Simulation summary

Q: What does r2SCAN give for In2Pd3AgAu2 (space group C222) (remark: without LO-TO splitting)?
A: The highest optical phonon frequency at Γ is 176 cm-1.

Q: What does r2SCAN give for AlGaHf (space group P4/nmm)?
A: The cell parameter a is 3.865 angstrom, the c is 6.958 angstrom, the calculated density is 8.792 g/cc and the average nearest-neighbor distance is 2.701 angstrom.

Q: What does HSE06+D3(BJ) give for TiMoSSe3 (space group P3m1) (+1.6% biaxial strain in the (0001) plane)?
A: The average DOS within approximately ±0.2 eV of the Fermi level is 0.180 states/eV per atom, the strain energy is 6.992 meV per atom and the average in-plane normal stress (+ tensile, − compressive) is 3.534 GPa.

Task: estimate the GFN1-xTB (tight binding) result for ordered Ge0.75Si0.25 (space group P-4m2) (remark: doubtful: the gap is so narrow that the bands may be inverted).
Answer: electron effective mass 0.33 m_0

Q: What does BEEF-vdW give for NiTa3 (space group Pm-3n)?
A: The Voigt–Reuss–Hill shear modulus is 95.90 GPa, the VRH-averaged elastic modulus E is 248.2 GPa, the elastic stiffness coefficient c11 is 406.1 GPa, the elastic stiffness coefficient c12 is 98.29 GPa, the elastic stiffness coefficient c44 is 69.20 GPa and the max. Γ phonon freq. (computed cell) is 266.6 cm-1.

Q: What does HSE06 give for Hg5MgS3Se3 (space group P3m1)?
A: The enthalpy of formation is -0.48 eV atom⁻¹.

Q: What does HISS give for PtB (platinum monoboride) (space group Cmcm) (same cell size and shape as NiB)?
A: The calculated band gap is 0.00 eV.

Q: What does LDA+U give for PdO2F2 (space group P-1)?
A: The harmonic average of the effective mass of holes over crystal directions is 3.256 m_0.

Task: estimate the MACE-MPA-0 (machine-learned potential) result for Pd4NiAu (space group P4/mmm) (remark: without LO-TO splitting).
Answer: highest optical phonon frequency at Γ 217 cm-1

Q: What does GFN1-xTB (tight binding) give for ordered In0.6Al0.4P (space group R3m)?
A: The average volume per atom is 24.4 Å3/atom.

Task: estimate the HSE06 result for CoGeSTe (space group Cm).
Answer: enthalpy of formation 0.01 eV atom⁻¹

Q: What does r²SCAN+SOC give for CuCdOS (space group P4/nmm) (biaxial ε_∥ = -0.75%, (100) plane)?
A: The average volume per atom is 16.1 Å3/atom.

Q: What does MACE-MPA-0 (machine-learned potential) give for GaTlAg2O4 (space group P-3m1)?
A: The average volume per atom is 14.8 Å3/atom.

Q: What does r2SCAN give for Ga2ZnSTe2Se (space group P1) (biaxial ε_∥ = -0.8%, (100) plane)?
A: The strain energy is 0.827 meV per atom and the average in-plane normal stress (+ tensile, − compressive) is -0.629 GPa.

Task: estimate the PBEsol result for MgP (space group P-6m2) (remark: doubtful).
Answer: ⟨v_F⟩ 6.385 10⁵ m/s

Task: estimate the AM05 result for GaPd2Mg (space group Cmcm).
Answer: enthalpy of formation -0.70 eV atom⁻¹

Q: What does r²SCAN+D3(BJ) give for Lu2S2BrI (space group Pmm2)?
A: The average volume per atom is 30.0 Å3/atom.

Task: estimate the r2SCAN result for GaCuMg4 (space group I422) (biaxial ε_∥ = +3%, (100) plane) (remark: without LO-TO splitting).
Answer: highest optical phonon frequency at Γ 275 cm-1

Task: estimate the MS1 result for MgZnS2 (space group P3m1).
Answer: average volume per atom 21.4 Å3/atom

Task: estimate the HSE06 result for ordered Cd0.5Hg0.25Zn0.25Te (space group P3m1) (+2.25% [0001]/[11-20] shear strain).
Answer: average nearest-neighbor distance 2.772 angstrom, minimum first-shell distance around Cd 2.816 angstrom and longest Cd bond length in the first coordination shell 2.845 angstrom

Task: estimate the SOGGA11 result for PdTaTiHf (space group P4mm).
Answer: enthalpy of formation -0.33 eV atom⁻¹

Q: What does SevenNet-0 (machine-learned potential) give for BiAl2Ni3 (space group P-6m2)?
A: The average volume per atom is 16.1 Å3/atom.

Task: estimate the PBEsol result for B3 beryllium sulfide (biaxial ε_∥ = +1%, (110) plane).
Answer: strain energy 1.685 meV per atom and average in-plane normal stress (+ tensile, − compressive) 2.156 GPa

Q: What does PET-OMAD-S (machine-learned potential) give for BiBa4Te2I (space group I4/mmm)?
A: The frequency of the lowest Γ-point optical mode (negative values denote imaginary frequencies) is 33.80 cm-1.

Task: estimate the PBEsol+DMFT result for InMn (space group P6/mmm) (+2% axial strain in the [11-20] direction).
Answer: largest long-lived d-shell local moment in the paramagnetic state 3.485 Bohr magnetons and largest instantaneous d-electron local moment 3.638 Bohr magnetons

Task: estimate the HSE06 result for CuPdHf4 (space group P4/mmm).
Answer: average volume per atom 19.2 Å3/atom

Task: estimate the MS2 result for AgMgInS3 (space group Cm).
Answer: calculated smallest valence-to-conduction band gap at the same k-point 1.001 eV

Task: estimate the AM05 result for AuPdCa2 (space group Fm-3m).
Answer: frequency of the lowest Γ-point optical mode (negative values denote imaginary frequencies) 55.51 cm-1

Q: What does HSE06 give for AlGa3N2Sb2 (space group P3m1) (remark: without LO-TO splitting)?
A: The highest optical phonon frequency at Γ is 684 cm-1.

Task: estimate the r2SCAN result for AlVO4 (aluminum vanadate) (space group Cmcm).
Answer: ε(0) 9.1

Task: estimate the optB88-vdW result for In2ZrF6 (space group P-3m1) (-3.6% biaxial strain in the (0001) plane, other dimensions held) (remark: without LO-TO splitting).
Answer: highest optical phonon frequency at Γ 567 cm-1

Q: What does HSE06 give for TlRb4Br5 (space group I4)?
A: The calculated band gap is 4.70 eV.